crystal  symmetry  system  theory  CIELAB a*  b* (yellowness/blueness)  chroma C*  solar absorptance αs (flat surface) [%]  luminous transmittance in daylight (10 nm film) [%]  hyperbolic bandwidth [eV]
Hg2TeF5  Cm, #8  wavelength: 633, thickness: 10  r2SCAN meta-GGA  0.00  13  13  68  85  1.18